DFT results

hexagonal La2O3, Fe substituting for La, charge +2, spin 7/2, about Cs symmetry, nucleus: La with 8 O at 2.35 to 2.85 Å, 4.2 Å from the atom with the most spin by r2SCAN on HSE06 geometries => net spin on the atom (in its Voronoi cell) -0.010 electrons
monoclinic ZrO2 (P2_1/c, #14), F substituting for O next to Hf substituting for Zr, charge 0, spin 1/2, on the O site with 3 Zr at a mean 2.09 Å, about C1 symmetry, nucleus: Hf with 6 O at 2.04 to 2.24 Å and 1 F at 2.12 Å, part of the defect, 4.18 Å from the atom with the most spin by r2SCAN on HSE06 geometries => net spin on the atom (in its Voronoi cell) 0.003 electrons
HfZrO4 (Pc, #7), Ga substituting for Hf next to Si substituting for Hf, polar orthorhombic phase, Hf and Zr in alternate (001) planes, charge 0, spin 1/2, about C1 symmetry, nucleus: Zr with 7 O at 2.04 to 2.33 Å, 3.45 Å from the atom with the most spin by PBEsol on HSE06 geometries (remark: a lower, rearranged state exists) => net spin on the atom (in its Voronoi cell) -0.001 electrons
zinc-blende SiGe, Zn substituting for Si, an ordered alloy, charge 0, spin 1, about C3v symmetry, nucleus: Si with 4 Ge at 2.40 Å, 6.04 Å from the atom with the most spin, mean of 6 alike by DFT-HSE06 (remark: probably depends on the cell's size) => net spin on the atom (in its Voronoi cell) 0.015 electrons, net p spin on the atom (in its PAW sphere) 0.006 electrons, net d spin on the atom (in its PAW sphere) 0.001 electrons
HfO2 (Pca21), Al on Hf's site next to F on O's site, charge -1, spin 1/2, on the O site with 3 Hf at a mean 2.10 Å, about C1 symmetry, nucleus: Hf with 7 O at 2.06 to 2.27 Å, 3.46 Å from the atom with the most spin by DFT-HSE06 (remark: this charge is never the stable one; the electron may be partly the host's own) => net spin on the atom (in its Voronoi cell) 0.060 electrons, net p spin on the atom (in its PAW sphere) 0.001 electrons, net d spin on the atom (in its PAW sphere) 0.048 electrons
zinc-blende GaAs (F-43m), Au on Ga's site, charge +1, spin 3/2, about C3v symmetry, nucleus: As with 3 Ga at 2.45 to 2.46 Å and 1 Au at 2.52 Å, 2.52 Å from the atom with the most spin, mean of 3 alike by PBEsol on HSE06 geometries (remark: the ground state is unsure; not a gapped ground state in this method) => net spin on the atom (in its Voronoi cell) 0.210 electrons
α-Al2O3 (R-3c), Ge on Al's site next to Hf on Al's site, charge +1, spin 1/2, about C3 symmetry, nucleus: Hf with 6 O at 2.03 to 2.06 Å, part of the defect, 2.78 Å from the atom with the most spin by PBEsol on HSE06 geometries (remark: this charge is never the stable one) => net spin on the atom (in its Voronoi cell) 0.024 electrons
tetragonal SrTiO3 (I4/mcm, #140), Ru substituting for Ti, charge +2, spin 1, about C1 symmetry, nucleus: Ru with 6 O at 1.86 to 1.97 Å, part of the defect and with the most spin by PBEsol on HSE06 geometries (remark: some of the distortion may be the host's own) => net spin on the atom (in its Voronoi cell) 1.112 electrons
zinc-blende GaP (F-43m), Si on Ga's site next to Te on P's site, charge +1, spin 1/2, about C3v symmetry, nucleus: P with 1 Si at 2.24 Å and 3 Ga at 2.37 to 2.39 Å, 2.24 Å from the atom with the most spin, mean of 3 alike by DD-PBE0 on HSE06 geometries (remark: this charge is never the stable one) => net spin on the atom (in its Voronoi cell) 0.046 electrons
diamond cubic Si (Fd-3m), Te on Si's site next to interstitial O, charge +1, spin 1/2, about Cs symmetry, nucleus: Si with 4 Si at 2.35 to 2.36 Å, 5.78 Å from the atom with the most spin, mean of 2 alike by DD-PBE0 on HSE06 geometries (remark: probably depends on the cell's size) => net spin on the atom (in its Voronoi cell) 0.006 electrons
ZrSiO4 (I4_1/amd, #141), F substituting for O next to an interstitial H atom, charge -1, spin 1/2, about C1 symmetry, nucleus: Zr with 7 O at 2.19 to 2.35 Å and 1 F at 2.30 Å, with the most spin by PBEsol on HSE06 geometries => net spin on the atom (in its Voronoi cell) 0.494 electrons
zinc-blende InP (F-43m), O on P's site next to Si on In's site, charge +1, spin 1/2, about Cs symmetry, nucleus: Si with 1 O at 1.62 Å and 3 P at 2.30 to 2.37 Å, part of the defect, 4.22 Å from the atom with the most spin by PBEsol on HSE06 geometries (remark: this charge is never the stable one) => net spin on the atom (in its Voronoi cell) 0.015 electrons
β-Si3N4, P substituting for Si next to Ti substituting for Si, charge 0, spin 1/2, about C1 symmetry, nucleus: Si with 4 N at 1.73 to 1.74 Å, 4.59 Å from the atom with the most spin by r2SCAN on HSE06 geometries => net spin on the atom (in its Voronoi cell) 0.005 electrons
4H-SiC, S substituting for C next to a vacancy on the Si sublattice, 4H polytype, charge 0, spin 1, on the hexagonal site of C and the hexagonal site of Si, about Cs symmetry, nucleus: Si with 4 C at 1.83 to 1.91 Å, 1.83 Å from the atom with the most spin, mean of 2 alike, the higher in isotropic coupling's size of 2 such by DFT-HSE06 => net spin on the atom (in its Voronoi cell) 0.010 electrons, net s spin on the atom (in its PAW sphere) -0.003 electrons, net p spin on the atom (in its PAW sphere) -0.005 electrons, net d spin on the atom (in its PAW sphere) 0.011 electrons
hafnon (HfSiO4), Cu substituting for Hf, charge -2, spin 1/2, about C2v symmetry, nucleus: Hf with 8 O at 2.01 to 2.30 Å, 3.57 Å from the atom with the most spin, mean of 2 alike by DD-PBE0 on HSE06 geometries => net spin on the atom (in its Voronoi cell) 0.000 electrons
α-Ge, P-vacancy complex, at the measured lattice, charge -2, spin 1/2, about Cs symmetry, nucleus: Ge with 4 Ge at 2.45 to 2.46 Å, 4.29 Å from the atom with the most spin, mean of 2 alike by DFT-HSE06 (remark: probably depends on the cell's size; sensitive to the k-mesh) => net spin on the atom (in its Voronoi cell) 0.020 electrons, net s spin on the atom (in its PAW sphere) 0.002 electrons, net p spin on the atom (in its PAW sphere) 0.011 electrons
wurtzite GaN (P6_3mc, #186), Fe substituting for Ga next to an interstitial F atom, charge -1, spin 5/2, about Cs symmetry, nucleus: F with 1 Fe at 1.95 Å and 2 Ga at 1.99 Å, part of the defect, 1.95 Å from the atom with the most spin by r2SCAN on HSE06 geometries => net spin on the atom (in its Voronoi cell) 0.073 electrons
tetragonal rutile SnO2, Zn substituting for Sn next to a vacancy on the O sublattice, charge +1, spin 1/2, about Cs symmetry, nucleus: Sn with 6 O at 2.06 to 2.08 Å, 4.82 Å from the atom with the most spin, mean of 2 alike by DD-PBE0 on HSE06 geometries => net spin on the atom (in its Voronoi cell) 0.000 electrons
cubic Y2O3 (Ia-3, #206), Zn substituting for Y, charge 0, spin 1/2, on the Y site with 6 O at a mean 2.28 Å, about C1 symmetry, nucleus: Zn with 4 O at 2.00 to 2.21 Å, part of the defect, 2.86 Å from the atom with the most spin by DFT-HSE06 (remark: a lower, rearranged state exists) => net spin on the atom (in its Voronoi cell) -0.003 electrons, net s spin on the atom (in its PAW sphere) -0.003 electrons, net p spin on the atom (in its PAW sphere) -0.003 electrons, net d spin on the atom (in its PAW sphere) 0.005 electrons
α-quartz SiO2 (P3_221, #154), Zr substituting for Si next to an interstitial F atom, charge 0, spin 1/2, about C1 symmetry, nucleus: Si with 4 O at 1.61 to 1.63 Å, 3.53 Å from the atom with the most spin by r2SCAN on HSE06 geometries => net spin on the atom (in its Voronoi cell) 0.000 electrons
wurtzite AlN (P63mc), Co on Al's site, charge -1, spin 3/2, about C3v symmetry, nucleus: Co with 4 N at 2.02 to 2.03 Å, part of the defect and with the most spin by DD-PBE0 on HSE06 geometries => net spin on the atom (in its Voronoi cell) 2.643 electrons